Within MACE-MPA-0 (machine-learned potential), Cs2Sb2SeTe3 (space group P1) is found to have a bulk modulus B of 7 GPa. SrMgS<sub>2</sub>O<sub>8</sub> (space group #148) (-1.5% (0001) biaxial strain) was studied in DFT-HSE06, where its lowest zone-center optical phonon frequency (negative if imaginary) equals 85.30 cm^-1. SnGe<sub>3</sub>Si<sub>6</sub> (space group #160) (+1.2% (0001) biaxial strain) was studied in DFT-r2SCAN, where its lowest zone-center optical phonon frequency (negative if imaginary) equals 51.65 cm^-1. Sn<sub>4</sub>PbGeSi<sub>2</sub> (space group #82) was studied in PET-OMat-S (machine-learned potential), where its isotropic shear modulus μ (Hill approximation) equals 25.98 GPa, its Young's modulus E in the Hill approximation equals 64.80 GPa, its maximum phonon frequency at Γ (simulation cell) equals 319.2 cm^-1, its mixing energy relative to Sn<sub>2</sub>GeSi and Sn<sub>2</sub>PbSi in the I-42d structure equals 14.00 meV atom⁻¹, its Voigt-Reuss-Hill Poisson ratio ν<sub>VRH</sub> equals 0.247 and its v<sub>L</sub> (polycrystal) equals 3.785 km s⁻¹. Within rMS-RPBEl, TiMo<sub>2</sub>B<sub>4</sub> (space group #71) is found to have a D(E) averaged from about 0.2 eV below to about 0.2 eV above E<sub>F</sub> of 0.356 states/eV per atom. zirconium(IV) telluride (ZrTe<sub>2</sub>) (space group #166) (-1% (0001) biaxial strain) was studied in rVV10, where its atomic volume equals 32.0 Å^3/atom. TiRhAs (space group F-43m) was studied in optB88-vdW, where its computed E<sub>g</sub>^dir equals 1.598 eV. Within DFT-HSE06, LaAu<sub>5</sub> (space group #123) is found to have a heat of formation of -0.33 eV per atom.